Computed values

Task: estimate the r2SCAN+rVV10 result for CaZrSb in I4/mmm.
Answer: bulk modulus B0 58 GPa

Q: What does HSE give for Ac2TeS2 in P-3m1?
A: The calculated band-gap energy is 3.1 eV.

Q: What does r²SCAN give for CaCu4Al in Cmmm?
A: The volumetric mass density is 5.79 g/cm³, the ΔE vs. competing phases is 0 meV per atom, the cohesive energy is 3.75 eV/atom and the density of states at the Fermi energy is 0.46 per eV per atom.

Q: What does r2SCAN+rVV10 give for Rh3SbTe2 in P6_3/mmc?
A: The ΔEf is -0.4 eV/atom.

Q: What does r²SCAN give for Pd7Au in Fm-3m?
A: The total magnetic moment per atom is 0.3 μB per atom.

Q: What does r²SCAN give for Ba2RuO3 (001) in Immm?
A: The ionisation energy is 1.6 eV.

Q: What does r²SCAN give for Nb3Mo3Tc in Pnma?
A: The mean formation energy of a set of vacancies is 3.16 eV.

Q: What does r²SCAN give for Re25Ga4 in I-43m?
A: The total magnetic moment per atom is 0.0 μB per atom.